DFT results

[GGA-PBE] HfZr2CN2 in I4mm, (110) surface, 6.9 Å film: density of states within about 0.2 eV of the Fermi energy = 0.246 states/eV per atom
[PBE+D3(BJ)] trigonal S1 Se1 Ti1 in No. 156: density of states within about 0.2 eV of the Fermi energy = 0.251 states/eV per atom, mean Fermi speed = 3.677 10⁵ m/s
[RPBE] hexagonal Ag1 Li3 (0001) surface in No. 194, 4.6 Å thick: density of states within about 0.2 eV of the Fermi energy = 0.487 states/eV per atom
[RPBE] alpha-Fe: density of states within about 0.2 eV of the Fermi energy = 0.936 states/eV per atom, mean Fermi speed = 4.070 10⁵ m/s, degree of spin polarisation around EF = 46.92 %, largest single-site spin moment (m_max) = 2.175 μ_B [experiment: ordered moment 2.2 μB (bcc, for Fe, 0 K, neutron diffraction)]
[LDA] orthorhombic Ta1 W2 (001) surface in No. 69, 13.5 Å thick: density of states within about 0.2 eV of the Fermi energy = 0.600 states/eV per atom
[GGA-PBE] rhombohedral Br1 Cs4 P1 in No. 166 (remark: doubtful): density of states within about 0.2 eV of the Fermi energy = 0.144 states/eV per atom
[LDA] orthorhombic Ag1 Ni3 Zn4 (010) surface in No. 65, 18.0 Å thick: density of states within about 0.2 eV of the Fermi energy = 0.425 states/eV per atom
[GGA-PBEsol] Si2 W1, (001) thin film, ~12 Å thick, outermost Si replaced by Ge: density of states within about 0.2 eV of the Fermi energy = 0.581 states/eV per atom
[GGA-PBEsol] trigonal Mo1 N2 Ti1 in No. 164 (remark: doubtful): density of states within about 0.2 eV of the Fermi energy = 0.266 states/eV per atom, mean Fermi speed = 3.507 10⁵ m/s
[GGA-PBE] ε-Hf3N2 (11-20) surface, 11.3 Å thick: density of states within about 0.2 eV of the Fermi energy = 0.472 states/eV per atom
[GGA-PBEsol] B19 TiPt in Pmma, (100) surface, 6.9 Å film: density of states within about 0.2 eV of the Fermi energy = 1.250 states/eV per atom
[GGA-PBE] fluorite-type CoSi2 in Fm-3m, (110) surface, 9.4 Å film: density of states within about 0.2 eV of the Fermi energy = 0.562 states/eV per atom
[GGA-PBEsol] Si1 Yb1, (001) thin film, ~8 Å thick, outermost Si replaced by C (remark: doubtful): density of states within about 0.2 eV of the Fermi energy = 0.581 states/eV per atom
[GGA-PBE] MnP-type PdSi in Pnma, (010) surface, 10.4 Å film: density of states within about 0.2 eV of the Fermi energy = 0.341 states/eV per atom
[optB86b-vdW] Fe3Ni in Cmmm: density of states within about 0.2 eV of the Fermi energy = 1.130 states/eV per atom, mean Fermi speed = 2.823 10⁵ m/s, degree of spin polarisation around EF = -6.74 %, largest single-site spin moment (m_max) = 2.379 μ_B
[AM05] cubic Sr (311) surface in No. 229, 6.5 Å thick (remark: doubtful): density of states within about 0.2 eV of the Fermi energy = 0.705 states/eV per atom
[PBE+D3(BJ)] monoclinic S1 Se2 Te1 Zr2 in No. 6, nanosheet, 1 ML (remark: doubtful): density of states within about 0.2 eV of the Fermi energy = 0.126 states/eV per atom
[GGA-PBEsol] Ga2PSb in P3m1: density of states within about 0.2 eV of the Fermi energy = 0.055 states/eV per atom
[LDA] monoclinic Hf1 S2 Te2 Zr1 in No. 6: density of states within about 0.2 eV of the Fermi energy = 0.219 states/eV per atom
[LDA (VWN)] orthorhombic Cu1 Ni1 Zn2 (110) surface in No. 47, 8.4 Å thick (remark: doubtful): density of states within about 0.2 eV of the Fermi energy = 0.406 states/eV per atom
[LDA] Bi1 Na1, (110) thin film, thickness ≈ 7 Å, indexed as {100} in the underlying cubic cell: density of states within about 0.2 eV of the Fermi energy = 0.925 states/eV per atom
[r2SCAN+rVV10] TiVW2N2 in Imm2: density of states within about 0.2 eV of the Fermi energy = 0.455 states/eV per atom
[LDA] TiVCo2Si2 in P21/m, (010) surface, 5.4 Å film: density of states within about 0.2 eV of the Fermi energy = 1.234 states/eV per atom
[r2SCAN+SOC] orthorhombic Al3 As1 N2 in No. 44: density of states within about 0.2 eV of the Fermi energy = 0.140 states/eV per atom